double perovskite RuGdSr₂O₆, neutral Sr_Ru, 40-atom simulation cell, with respect to the elemental phases by HSE06 (remark: not the ground state; doubtful: it includes the strain energy of another functional's geometry) → ΔEf 4.64 eV
TiSe2, P substituting for Se in a sheet, 1 in 24 by GGA-PBEsol → vacuum work function 5.47 eV
(110) AlNaFr₂Cl₆ surface (space group Fm3̄m), film thickness 7.3 Å by r²SCAN+rVV10 → computed energy gap 4.58 eV
(001) CoLa₃ surface (space group Pnma), film thickness 9.7 Å by r²SCAN → average nearest-neighbor distance 2.545 Å, slab thickness between the outermost nuclei 9.103 Å, closest atom–atom distance 2.181 Å